Calculated properties

| Compound | Symmetry | Case | Functional | Surface energy σ [J m-2] |
|---|---|---|---|---|
| HgAg$_2$GeTe$_4$ | I$\bar{4}$, No. 82 | (110) face | r²SCAN+rVV10 | 0.43 |